Simulation summary

| Formula | Space group | System | Theory | Remark | Result |
|---|---|---|---|---|---|
| Pd2NiAl3 | P4/mmm | - | DFT (PBEsol) | - | calculated bandgap 0.00 eV |
| CaInFeF6 | P312 | - | DFT (PBEsol) | - | frequency of the lowest Γ-point optical mode (negative values denote imaginary frequencies) 52.77 cm^-1 |
| Mg3ZnO4 | R-3m | - | PBEsol on HSE06 bands + SOC | - | direction-averaged μe at 300 K 193.6 cm²/Vs; μe,ab (300 K) 190.0 cm²/Vs; electron mobility μe in the c direction at 300 K 200.7 cm²/Vs |
| PtSeSO8 | Cm | -0.8% biaxial strain in the (010) plane | r2SCAN+D3(BJ) | - | lattice parameter a 9.686 angstrom; b 6.801 angstrom; lattice constant c 4.616 angstrom; mass per unit volume 4.830 g cm⁻³; mean NN distance 1.606 angstrom; minimum first-shell distance around O 1.416 angstrom |
| Mg4SnSe5 | Immm | - | r2SCAN+rVV10 | - | electron band mass 0.31 m0 |
| Ga2Te2S3 | C2/m | - | r2SCAN+rVV10 | - | electron band mass 0.37 m0 |
| ScCu2Al3 | P6/mmm | - | PET-OMat-S (machine-learned potential) | without LO-TO splitting | maximum zone-center phonon frequency (no LO-TO splitting) 487 cm^-1 |
| Cs5CuAs2 | R-3m | - | r2SCAN meta-GGA | - | mass per unit volume 4.661 g cm⁻³; mean NN distance 3.198 angstrom; lattice parameter a 6.235 angstrom; lattice constant c 27.88 angstrom; average nearest-neighbor distance for arsenic atoms 2.322 angstrom |
| In2TeS | Pmn2_1 | - | r2SCAN meta-GGA | - | volume 30.1 Å³/atom |
| KHI2 | R-3m | - | r2SCAN meta-GGA | - | electron band mass 0.57 m0 |
| BaCaBiF | P4/nmm | - | r2SCAN meta-GGA | - | frequency of the lowest Γ-point optical mode (negative values denote imaginary frequencies) 40.62 cm^-1 |
| Sc6Ga2N | Fm-3m | - | HSE06 hybrid DFT | - | density of states within about 0.2 eV of the Fermi energy 0.707 states/eV per atom |
| MgCuZn2 | P4/mmm | - | DFT (PBEsol) | - | C13 73.47 GPa; C33 80.76 GPa; C44 68.88 GPa; intraband plasma frequency ωp (isotropic average) 7.862 eV; in-plane Drude plasma frequency 8.037 eV; intraband plasma energy for polarisation parallel to the c axis 7.502 eV |
| C15 TaV2 | Fd-3m | (111) in-plane biaxial strain of +1.6%, no out-of-plane cell relaxation | HSE06 hybrid DFT | - | density of states within about 0.2 eV of the Fermi energy 1.244 states/eV per atom; ΔE vs. the undeformed cell 9.571 meV atom⁻¹; mean in-plane stress (negative in compression) 6.557 GPa |
| LuWO4 | P2/c | pressure: 15 GPa | HSE06 hybrid DFT | doubtful: the run may have ended in a false, metastable or unconverged electronic or spin state | calculated bandgap 0.00 eV |
| Ag3Y6Al2In | Immm | - | PET-OMat-S (machine-learned potential) | - | volume 24.8 Å³/atom |
| ZnCdHg2Te4 | P-42m | - | r2SCAN meta-GGA | - | calculated lowest direct band-gap energy E_dir 0.377 eV |
| Al4BAs5 | R3m | - | SevenNet-0 (machine-learned potential) | - | formation energy -0.28 eV per atom |
| Cu2HfSTe2 | C2/m | - | PET-OMat-S (machine-learned potential) | - | volume 23.4 Å³/atom |
| Hf2SSeTe2 | Pm | - | optB88-vdW | - | volume 27.6 Å³/atom |
| CuGeSbTe | R3m | same cell size and shape as CuGeAsTe | HSE06 hybrid DFT | without LO-TO splitting | maximum zone-center phonon frequency (no LO-TO splitting) 284 cm^-1 |
| Hf2GeS4Se2 | Cm | - | rVV10 | - | formation energy -1.06 eV per atom |
| Ta4N3 | I4/mmm | +1.6% axial strain in the [001] direction | r2SCAN+SOC | - | volume 11.9 Å³/atom |
| Ba2ZnTeO6 | Fm-3m | - | DFT-LDA | - | volume 12.9 Å³/atom |
| RbSnInBr2Cl4 | C2 | - | PET-MAD-S 1.6 (machine-learned potential) | doubtful: it relaxed to a cell whose proportions differ from the given one's by over 8% | volume 34.7 Å³/atom |
| CdPb2SSe2 | Cmc2_1 | - | DFT (PBEsol) | - | volume 26.8 Å³/atom |
| Ba3PtO4 | I4/mmm | (001) in-plane biaxial strain of +1%, no out-of-plane cell relaxation | r2SCAN+SOC | - | ΔE vs. the undeformed cell 3.599 meV atom⁻¹; mean in-plane stress (negative in compression) 3.084 GPa |
| Ni4Sn5Ge3 | P-43m | - | DFT (PBEsol) | - | frequency of the lowest Γ-point optical mode (negative values denote imaginary frequencies) 57.41 cm^-1 |
| CaCu2Sn | R-3m | - | DFT-LDA | doubtful: it includes the strain energy of another functional's geometry | formation energy -0.25 eV per atom |
| SnZr3STe7 | P3m1 | -1.2% (0001) biaxial strain | r2SCAN+rVV10 | - | volume 30.0 Å³/atom |
| ZrAuZn4 | P6/mmm | - | DFT (PBEsol) | - | formation energy -0.29 eV per atom |
| MoAuAl | I4mm | - | DFT (PBEsol) | - | directionally averaged resistivity–mean free path product 12.56 10⁻¹⁶ Ω m²; ρλ figure of merit for basal-plane transport 10.08 10⁻¹⁶ Ω m²; c-axis resistivity–mean free path product 24.71 10⁻¹⁶ Ω m²; Poisson's ratio (Hill) 0.390; polycrystalline longitudinal elastic wave velocity vl 4.659 km s⁻¹; aggregate shear-wave velocity VS 1.976 km s⁻¹ |